{"formula": "LaMg₂MnN₄", "sg": "#31", "xc": "r²SCAN", "shear modulus G [GPa]": 43.4, "modulus of elasticity in tension [GPa]": 116, "Poisson coefficient": 0.34, "density ρ [g cm⁻³]": 4.50, "K [GPa]": 120, "universal anisotropy index (5G_V/G_R + K_V/K_R − 6)": 0.68}